Crystal, Symmetry, Method, Remark, Maximum zone-center phonon frequency (no LO-TO splitting) [cm^-1]
Ti4PdAg, Cmmm, MACE-MPA-0 (machine-learned potential), without LO-TO splitting, 292
In₅AsSb₄, "Imm2, no. 44", PET-OMAD-S+D3(BJ) (machine-learned potential), without LO-TO splitting, 217